Computed values

interstitial hydrogen near the interface between amorphous La2O3 and the underlying amorphous SiO2 (1.6 Å into the amorphous La2O3 from interface 1, bonded to 1 La + 1 O at charge +1, bonded to 3 La at charge -1) was studied in HSE06 (remark: one site in one model; shallow levels aren't counted; its depth differs with its charge), where its lowest-formation-energy charge state with the Fermi level at the valence band edge of amorphous La2O3 equals 1 e and its defect charge state with the Fermi level at the conduction band edge of amorphous La2O3 equals -1 e.